First-principles data

| compound | theory | work of separation [J/m²] | shortest distance across [Å] | interface dipole [eV] |
|---|---|---|---|---|
| Fm-3m AgCl(100) on Aem2 Bi2TeO5(100) | r²SCAN+rVV10 | 0.528 | 2.43 | 0.618 |